crystal  space group  system  method  result  expt.
AlBi2FeO6  C2/m  -  PBEsol  ⟨d_NN⟩ (Al site, 6-fold coordination) 1.896 Å  -
BiSbTe3  R3m  -4.5% uniaxial strain along [11-20], other dimensions held  SevenNet-0+D3(BJ) (machine-learned potential)  strain energy per atom 13.90 meV/atom; applied uniaxial stress (σ > 0 for tension) -3.200 GPa  -
CuAu-ordered AlGaAs2  P-4m2  +1% uniaxial strain along [100], other dimensions held  HSE06  calculated smallest direct gap 1.986 eV  -
YbC6  P6_3/mmc  -2.25% equibiaxial strain in (0001), other strain components zero  PET-OMat-S (machine-learned potential)  strain energy per atom 28.41 meV/atom; mean biaxial stress (tension positive) -21.66 GPa  -
cubic cesium germanium iodide  -  -  GW (G0W0 from LDA)  calculated energy band gap 1.07 eV  CsGeI3 (phase not stated): band gap = 1.63 eV (direct)
TiTeSe4  Cmmm  under an applied pressure of 1.5 GPa  PBEsol  mean atomic volume 24.9 Å3/atom  -
NaGe2  P-3m1  -  PBE  mass per unit volume 3.817 g/cm^3; nearest-neighbor distance averaged over all atoms 2.727 Å; cell parameter a 4.067 Å; c lattice constant 5.109 Å; ⟨d_NN⟩ (Na site, 6-fold coordination) 3.155 Å  -
AlB2N3  Fmm2  -  vdW-DF-cx  m_e* 0.59 m0  -